First-principles data

Crystal & Symmetry & Theory & Lowest zone-centre optic mode frequency (negative when imaginary) [cm-1] \\
\hline
Nb$_{2}$Cu$_{3}$ intermetallic & P4/nmm & PET-OMat-S (machine-learned potential) & 49.11 \\
hafnium tantalum iron germanide Hf$_{2}$TaFe$_{4}$Ge$_{4}$ & Immm & MACE-MPA-0 (machine-learned potential) & 60.72 \\
C4H3OsO4P & Cc & rVV10 & 40.87 \\
SrPb2Sb2 & R-3m & MACE-MPA-0 (machine-learned potential) & 33.59 \\
lutetium cobalt copper carbide LuCo$_{3}$CuC & P6/mmm & MACE-MPA-0 (machine-learned potential) & 45.85 \\
Nb6MoPd & Cmmm & MACE-MPA-0 (machine-learned potential) & 99.17 \\
lanthanum copper nitride La$_{3}$CuN$_{3}$ & P4/mmm & MACE-MPA-0 (machine-learned potential) & 73.32 \\
Rb4ZrTiAs4 & I222 & DFT (PBEsol) & 50.00 \\